At the HSE06 ΔSCF on r2SCAN geometries level, a rhodium interstitial defect in wurtzite GaN (charge -1, atom: Ga with 4 N at 1.93 to 2.01 Å and 1 Rh at 2.49 Å, 2.5 Å from the defect) (remark: such values missed their lab check, which had only other elements) shows a binding-energy shift of the Ga 2p photoemission peak from its position in the defect-free material of -0.84 eV.
At the DFT-HSE06 level, cerium substituting for aluminum in monoclinic Al₇BN₈ in Cm (ordered compound, not a random alloy, Wyckoff site 4b, 4 × N at d_avg = 1.90 Å) (remark: less sure for a partly filled d or f shell; a charge may not be stable; the carriers may be the host's own; the host's gap may be too narrow; not checked against measurements) shows a (−/2−) charge transition level above the VBM of 4.58 eV and a (−/2−) charge transition level below the CBM of 0.47 eV.
According to LAK on r2SCAN geometries, an O atom (bonded to 1 In and 3 Zn; 3.52 Å from the defect) at an O vacancy (charge 0; the missing O was bonded to 2 In, 1 Ga and 1 Zn; nearest metals Zn at 1.7 Å, In at 2.1 Å, In at 2.1 Å, Ga at 2.5 Å and In at 3.3 Å) in amorphous In-Ga-Zn oxide (In:Ga:Zn = 1:2:1) (remark: such values missed their lab check; a learned potential made the glass) has a ¹⁷O quadrupolar coupling constant C_Q of 2.34 MHz.
According to rev-vdW-DF2, Pd_2 on clean β-Si₃N₄(0001) (most stable configuration found, no reaction with the surface) (remark: the same calculation in r2SCAN+rVV10 missed its lab check; the surface is metastable, as it has a lower form) has a cluster binding energy per atom vs. separated adatoms on the surface (positive = bound) of 0.02 eV, a dissociation energy for loss of one atom as an isolated adatom of 0.05 eV, an energy per atom above the bulk-metal reference of -0.05 eV and a binding energy per atom relative to free atoms (positive = bound) of 4.07 eV.
At the r2SCAN+rVV10 on rev-vdW-DF2 geometries level, an ordered monolayer of the amine C8H19N (R-NH2 → RNH2*, R = octyl) on Ta(110) (clean surface) (Γ = 4.35 molecules nm⁻², 1/cell) (remark: not checked against measurements) shows a per-molecule reaction energy ΔE_r (from the uncoated surface and gaseous reactant, ΔE_r < 0 favorable) of -1.64 eV and a substrate workfunction (WF) before SAM deposition of 5.01 eV.
At the r2SCAN+rVV10 level, Ba-substituted perovskite SrTiO₃ (4 Ba on Sr sites per 8 formula units) (one quasi-random cell, (111) film at 0% biaxial strain, space group Cc) (remark: not checked against measurements; for one orientation of the dopants) shows a fractional contribution of oxygen to the valence band edge of 0.99, a Ti contribution to the conduction band minimum of 0.91 and an O contribution to the conduction band minimum of 0.06.
At the DD-r2SCAN + one-dimensional multiphonon theory with HSE06 coupling level, arsenic substituting for gallium in β-Ga₂O₃ (gallium site having 4 oxygen neighbours, mean distance 1.84 Å, excess of spin-up over spin-down worth 0 μB at charge +2 and 1 μB at charge +1) (remark: one charge is never the lowest (negative U); from an extrapolated curve; other routes probably dominate; such values missed their lab check badly, and real capture can be far faster) shows an electron trapping cross-section at room temperature, direct multiphonon mechanism, trap charge +2 before capture of 9.9e-14 cm².
At the ωB97M(2) with measured sublimation enthalpies level, the overall reaction NiCl₂(g) + (1/4) Si₂H₆(g) → Ni(s) + (1/2) SiCl₄(g) + (3/4) H₂(g) (remark: the same calculation in ωB97M-V missed its lab check) shows a ΔH(298 K) of reaction of -2.66 eV.